Formula  Space group  System  Theory  Result
CsRbW4N12  F-43m  -  PBEsol  volume 16.7 Å³ per atom
orthorhombic AuMnK₄O₅  Cmcm, orthorhombic  -  r2SCAN  net moment 0.36 μB per atom
trigonal SnCdSb₂  P3m1, trigonal  +2% [0001] uniaxial strain  PBE+rVV10L  volume 36.0 Å³ per atom
trigonal ordered Sn₀.₂₅Si₀.₂₅Ge₀.₅  P3m1, trigonal  (0001)-plane biaxial strain: +1.6%, cell clamped out of plane  PBE  energy relative to the unstrained cell 5.313 meV/atom; mean in-plane stress, positive in tension 2.055 GPa
hexagonal NbWS₄  P6̄m2, hexagonal  biaxial ε∥ = -0.5%, (0001) plane  PBE+D3(BJ)  computed band gap 0.00 eV
tetragonal lead titanium oxide  -  biaxial ε∥ = +0.8%, (001) plane  HSE03  computed smallest direct gap 3.083 eV
SnGeSb4Se8  Cm  +3% biaxial strain in the (010) plane, other dimensions held  PBEsol  mean distance to the nearest neighbour 2.654 Å; shortest distance from Sb to its first shell of neighbours 2.603 Å; longest distance from Sb to its first shell of neighbours 3.373 Å
monoclinic Sn₂Ge₃SiN₈  Cm, monoclinic  biaxial ε∥ = +1.5%, (001) plane  PET-OMAD-S (machine-learned potential)  lowest optical phonon at the zone centre (negative if imaginary) 122.2 cm⁻¹
monoclinic Al₅Cu₃  Pm, monoclinic  -  PBEsol  density of states within about 0.2 eV of the Fermi level 0.301 states/eV per atom
orthorhombic Ni₃IrSi₄  Pmc2₁, orthorhombic  -  r2SCAN  energy of formation -0.54 eV per atom
tetragonal CoMgRb₂F₆  P4/mmm, tetragonal  -  r2SCAN  net moment 0.00 μB per atom
Zn2SeTe  P3m1  -1.2% uniaxial strain along [0001]  r2SCAN  hole mass (harmonic mean over directions) 0.318 m_e; energy relative to the unstrained cell 1.208 meV/atom; uniaxial stress, positive in tension -1.168 GPa